Calculated properties

cubic Be$_{2}$CoNi (Fm-3m, cubic) by r²SCAN → net moment 0.00 μB per atom
K2Te5 (Cmcm) by HSE06 → computed least direct gap 0.49 eV
AgCo2Cl6 (P21/m) by HSE06 → band gap by HSE06 1.13 eV
monoclinic Cl$_{6}$HgPb$_{2}$ (C2/m, monoclinic), NSP calculation by r²SCAN → volume 28.4 Å³ per atom
cubic PtZn$_{2}$Zr (Fm-3m, cubic) by r²SCAN → net moment 0.00 μB per atom
CaBe2Ge2-type As$_{2}$Pt$_{2}$Sr by PBE → shear modulus 21 GPa, Young's modulus 59 GPa
orthorhombic CoLi$_{2}$Se$_{2}$ (Ibam, orthorhombic) by r²SCAN → density 3.76 g/cm³, energy above competing phases 65 meV/atom, cohesive energy 3.50 eV/atom
alpha-NaO$_{2}$V by r2SCAN+U+rVV10 → computed least direct gap 1.47 eV
triclinic CsInSe$_{6}$Sn$_{2}$ (P1, triclinic) by HSEsol → net moment 0.00 μB per atom
cubic Fe$_{7}$P (Im-3m, cubic) by r²SCAN → largest atomic moment 2.84 μB, magnetisation 2.32 T, size of the spin polarisation at Fermi level 22 %, lead of parallel spins over the best other order 232 meV per magnetic atom
tetragonal Cl$_{2}$Re$_{3}$Te$_{4}$Tl (I-4m2, tetragonal) by r2SCAN+rVV10 → energy of formation -0.42 eV per atom
monoclinic O$_{2}$Ti (C2/m, monoclinic) by an optimally tuned hybrid → computed band gap 4.94 eV [observed: O2Ti (phase not stated): band gap 3.0 eV (298 K)]